First-principles data

Crystal	Space group	Functional	EFG Vzz (Co) [×10²¹ V/m²]	η of the EFG at Co	Co NQCC (absolute value) [MHz]	Highest nuclear quadrupole resonance frequency of cobalt [MHz]
Sc-Co-Ga compound Sc3Co2Ga7	P2/m	DFT-r2SCAN	-1.04	0.05	10.5	2.25